First-principles data

When tetragonal NaScS$_2$ in I4$_1$/amd is calculated with DFT-r2SCAN, the calculated energy band gap is 1.82 eV. We ran DD-r2SCANH with spin-orbit coupling on 2H-tungsten(IV) selenide and found that its calculated energy band gap is 1.43 eV. As measured, it has a band gap of 1.21 eV (indirect, bulk). We ran r2SCAN+rVV10 on KNa2Li2Bi4 in I4/mmm and found that its calculated energy band gap is 0.00 eV. When orthorhombic KBaInSb$_2$ in Ima2 is calculated with DFT-HSE06, the calculated energy band gap is 1.09 eV. We ran DFT-HSE06 on cubic RbGaH$_4$ in F$\bar{4}$3m and found that its calculated energy band gap is 5.90 eV. We ran DFT-r2SCAN on RbScH2O in P4/mmm and found that its calculated energy band gap is 2.12 eV. When orthorhombic SrRh$_2$O$_4$ in Pmmn is calculated with GW (G0W0@r2SCAN), the calculated energy band gap is 2.79 eV. When triclinic HgZnPO$_4$ in P$\bar{1}$ is calculated with DFT-HSE06, the calculated energy band gap is 4.46 eV. We ran r2SCAN+U on inverse trirutile Cr$_2$TeO$_6$ and found that its calculated energy band gap is 2.15 eV. When tetragonal ZnInGaS$_4$ in I$\bar{4}$ is calculated with DFT-HSE06, the calculated energy band gap is 3.05 eV. When tetragonal HgI$_4$ in P$\bar{4}$m2 is calculated with r2SCAN+rVV10, the calculated energy band gap is 0.00 eV. We ran DFT-PBEsol on antiperovskite Ca$_3$GeN and found that its calculated energy band gap is 0.00 eV.